{"formula": "Hg3GeF6", "sg": "R-3m", "xc": "r²SCAN", "density [g/cm³]": 6.51, "cohesive energy [eV/atom]": 2.93}
{"formula": "NiAuSn2", "sg": "P63/mmc", "case": "no spin", "xc": "r²SCAN", "density [g/cm³]": 10.31, "cohesive energy [eV/atom]": 3.82, "states at Fermi level [per eV per atom]": 0.361}